First-principles data

Formula & Space group & Functional & Computed band-gap energy [eV] \\
\hline
Ga2SSe2 & Imm2 & rSCAN & 1.8 \\
trigonal Sc2AlGaW2O12 & P-3, trigonal & GW (G0W0@r2SCAN) & 3.9 \\